Calculated properties

rhombohedral HfTiCN (R3m)
functional: PBEsol
density of states within about 0.2 eV of the Fermi level: 0.303 states/eV per atom
mean Fermi velocity: 6.509 10⁵ m/s

BiPb, (010) film, slab thickness of about 13 Å, indexed in the ordered cell, Pb atoms nearest the surface replaced with Sn
functional: PBEsol
density of states within about 0.2 eV of the Fermi level: 0.523 states/eV per atom

NbSiAs, (100) film, ~10 Å thick
functional: r2SCAN
density of states within about 0.2 eV of the Fermi level: 0.402 states/eV per atom

orthorhombic GaNi₂Sb (Pmn2₁)
functional: PBEsol
density of states within about 0.2 eV of the Fermi level: 0.317 states/eV per atom

Co2Si-type Ni₂Ge, (001) surface plane, 3.6 Å slab
functional: PBE
remark: doubtful
density of states within about 0.2 eV of the Fermi level: 0.654 states/eV per atom

ZrPtSi2 (Pmc21), (010) surface, 6.9 Å film
functional: r2SCAN
density of states within about 0.2 eV of the Fermi level: 0.644 states/eV per atom

tetragonal CuZrSi₂ (P4/nmm), (100) surface plane, 3.7 Å slab
functional: PBEsol
density of states within about 0.2 eV of the Fermi level: 0.658 states/eV per atom

RhAl3 (P4/mmm)
functional: WC
density of states within about 0.2 eV of the Fermi level: 0.387 states/eV per atom
mean Fermi velocity: 7.268 10⁵ m/s

CrB, (001) film, about 7 Å thick, with W for the outermost Cr
functional: PBE
remark: doubtful
density of states within about 0.2 eV of the Fermi level: 0.790 states/eV per atom

FeB-type TiSi (Pnma), (100) surface, 9.7 Å film
functional: PW91
density of states within about 0.2 eV of the Fermi level: 0.538 states/eV per atom

orthorhombic TiGeSi (Imm2), (010) surface plane, 8.7 Å slab
functional: PBE
density of states within about 0.2 eV of the Fermi level: 0.445 states/eV per atom

TiNbC2 (R-3m), (10-10) surface, 4.5 Å film
functional: PBE
density of states within about 0.2 eV of the Fermi level: 0.713 states/eV per atom

Cu2Sb-type AlMnGe
functional: PBEsol
density of states within about 0.2 eV of the Fermi level: 0.575 states/eV per atom
spin polarisation near the Fermi level: -46.94 %
largest spin moment on one atom: 1.783 μB
experimental value: ordered moment = 1.7 μB (Cu2Sb type, for Mn, M(I) site)

monoclinic NiCoRu (P2₁/m), (010) surface plane, 5.1 Å slab
functional: PBEsol
density of states within about 0.2 eV of the Fermi level: 1.620 states/eV per atom
spin polarisation near the Fermi level: -15.74 %
largest spin moment on one atom: 1.612 μB

rhombohedral FeCl₂ (R3̄m), sheet, 2L
functional: PBE
density of states within about 0.2 eV of the Fermi level: 0.745 states/eV per atom
spin polarisation near the Fermi level: -100 %
largest spin moment on one atom: 3.434 μB

tetragonal CoMnLi₂As₂ (P4̄m2), (001) surface plane, 6.2 Å slab
functional: PBE
remark: doubtful
density of states within about 0.2 eV of the Fermi level: 0.525 states/eV per atom
spin polarisation near the Fermi level: -22.38 %
largest spin moment on one atom: 2.257 μB

rhombohedral Mn₂SbPSe₆ (R3), sheet, 1-layer-thick film
functional: LDA
density of states within about 0.2 eV of the Fermi level: 0.462 states/eV per atom
spin polarisation near the Fermi level: 54.45 %
largest spin moment on one atom: 3.668 μB

C40 NbSi2 (P6222)
functional: PBEsol
density of states within about 0.2 eV of the Fermi level: 0.390 states/eV per atom

tetragonal AlNiRuTa (P4mm), (110) surface plane, 10.7 Å slab
functional: PBE
density of states within about 0.2 eV of the Fermi level: 0.874 states/eV per atom

AgO, (101) film, ~8 Å thick
functional: PBE+D3(BJ)
density of states within about 0.2 eV of the Fermi level: 0.567 states/eV per atom

monoclinic NiPdSi₂ (P2₁/m)
functional: r2SCAN
density of states within about 0.2 eV of the Fermi level: 0.305 states/eV per atom

Sn₂InAu, (110) film, approximately 7 Å thick, indexed in the unit cell of the ordered structure
functional: PBE
remark: doubtful
density of states within about 0.2 eV of the Fermi level: 0.507 states/eV per atom

monoclinic PbSn₂Si (P2₁/m), (010) surface plane, 4.4 Å slab
functional: r2SCAN
density of states within about 0.2 eV of the Fermi level: 0.431 states/eV per atom

rhombohedral CdGeSe₃ (R3m), sheet, 2L
functional: rVV10
density of states within about 0.2 eV of the Fermi level: 0.594 states/eV per atom